Computed values

C4H10Hg2O6P2 in P21/c
functional: r2SCAN+rVV10
frequency of the highest phonon mode: 3072 cm⁻¹
highest zone-centre LO frequency: 3072 cm⁻¹
DOS-weighted average phonon frequency ω_av: 990 cm⁻¹
first-moment Debye temperature: 1899 K
maximum phonon gap width Δω_max: 1281 cm⁻¹
zero-point energy: 184.1 meV atom⁻¹

α-Co2SiO4
functional: r2SCAN+U
frequency of the highest phonon mode: 1019 cm⁻¹
highest zone-centre LO frequency: 1019 cm⁻¹
DOS-weighted average phonon frequency ω_av: 419 cm⁻¹
first-moment Debye temperature: 803 K
maximum phonon gap width Δω_max: 217 cm⁻¹
zero-point energy: 77.8 meV atom⁻¹
lab value: Debye temperature 551 K (olivine, 298 K, from elastic constants, from Hill average of measured single-crystal elastic constants, resonance)

CsNaS in P4/nmm
functional: r2SCAN+rVV10
frequency of the highest phonon mode: 269 cm⁻¹
highest zone-centre LO frequency: 269 cm⁻¹
DOS-weighted average phonon frequency ω_av: 133 cm⁻¹
first-moment Debye temperature: 255 K
maximum phonon gap width Δω_max: 12 cm⁻¹
zero-point energy: 24.7 meV atom⁻¹

CaAl2O(BO3)2 in R-3c
functional: r2SCAN
frequency of the highest phonon mode: 1407 cm⁻¹
highest zone-centre LO frequency: 1407 cm⁻¹
DOS-weighted average phonon frequency ω_av: 551 cm⁻¹
first-moment Debye temperature: 1057 K
maximum phonon gap width Δω_max: 223 cm⁻¹
zero-point energy: 102.4 meV atom⁻¹